DFT results

Within r2SCAN+rVV10, a freestanding (011)-oriented Hf$_{0.5}$Zr$_{0.5}$O$_2$ thin film 8 cation layers thick, cut from the ferroelectric orthorhombic Pca2_1 phase (polarized along c, alternating planes of hafnium and zirconium, ion pairs added at 1 per 37 Å², F⁻ on the positive face and H⁺ on the negative face) (remark: not checked against measurements) is found to have an interplanar spacing of cation planes 1 and 2, indexed from the surface the polarization points toward of 1.394 Å, an interplanar spacing of cation planes 2 and 3, indexed from the surface the polarization points toward of 1.975 Å, an interplanar spacing of cation planes 3 and 4, indexed from the surface the polarization points toward of 1.722 Å, an interplanar spacing of cation planes 4 and 5, indexed from the surface the polarization points toward of 1.839 Å, an interplanar spacing of cation planes 5 and 6, indexed from the surface the polarization points toward of 1.735 Å and an interplanar spacing of cation planes 6 and 7, indexed from the surface the polarization points toward of 1.876 Å.

Within r2SCAN+rVV10, a freestanding (001)-oriented antipolar Pbca HfO$_2$ thin film with a thickness of 6 cation layers (reference cell for hkl: 10.0 × 5.2 × 5.0 Å, adsorbate loading per face: 5 H$_2$O per 52 Å²) (remark: not checked against measurements) is found to have a vertical distance from cation layer 1 to cation layer 2, counted from the surface and averaged over the upper and lower faces of 2.331 Å, a vertical distance from cation layer 2 to cation layer 3, counted from the surface and averaged over the upper and lower faces of 2.556 Å and a vertical distance from cation layer 3 to cation layer 4, counted from the surface and averaged over the upper and lower faces of 2.531 Å.

a free-standing (110) film of 6 cation layers cut from tetragonal (P42/nmc) ZrO2 (indexed on a 3.6 × 3.6 × 5.2 Å cell, bare) was studied in r2SCAN+rVV10 (remark: not checked against measurements; it may have no barrier to the lower form; only metastable), where its vertical distance from cation layer 1 to cation layer 2, counted from the surface and averaged over the upper and lower faces equals 2.604 Å, its vertical distance from cation layer 2 to cation layer 3, counted from the surface and averaged over the upper and lower faces equals 2.571 Å and its vertical distance from cation layer 3 to cation layer 4, counted from the surface and averaged over the upper and lower faces equals 2.562 Å.

Within r2SCAN+rVV10, a free-standing (112)-oriented anatase TiO$_2$ film (I41/amd, 6 cation layers thick) (both in-plane lattice parameters strained by +2%, bare faces) (remark: not checked against measurements) is found to have a vertical distance from cation layer 1 to cation layer 2, counted from the surface and averaged over the upper and lower faces of 2.225 Å, a vertical distance from cation layer 2 to cation layer 3, counted from the surface and averaged over the upper and lower faces of 2.271 Å and a vertical distance from cation layer 3 to cation layer 4, counted from the surface and averaged over the upper and lower faces of 2.265 Å.